Simulation summary

With r2SCAN+rVV10, we obtain for initially bare a-InGaZnO4 after replacement of 3.4 O/nm² with F (2 F per O replaced) (1.16 nm² cell) (remark: a rebuilt layer, which a real surface needn't reach; from a provisional projection; one patch of a glass that a learned potential made) a final-state average ICOHP of the unbroken back bonds to O of surface Zn atoms having 1 added F neighbours of -1.99 eV.